Simulation summary

When L12 Ni3Fe ((111) in-plane biaxial strain of +4.5%, no out-of-plane cell relaxation) is calculated with EAM (force field), the strain energy is 65.82 meV/atom and the mean biaxial stress (tension positive) is 17.88 GPa.

We ran LDA on Mg2SeS [P-4m2] (-3% uniaxial strain along [100], other dimensions held) and found that its strain energy is 5.984 meV/atom and its σ_uniaxial (tensile > 0) is -2.702 GPa.

When Ba3Ag2Sb4 [C2/m] (shear strain of +3% between the [001] and [010] directions) is calculated with r²SCAN, the strain energy is 1.216 meV/atom and the shear component of the stress tensor is 0.387 GPa.

We ran GGA-PBEsol on Sc3InAl2N6 [Amm2] (+2.4% strain along [010], no Poisson relaxation) and found that its strain energy is 5.792 meV/atom and its σ_uniaxial (tensile > 0) is 7.603 GPa.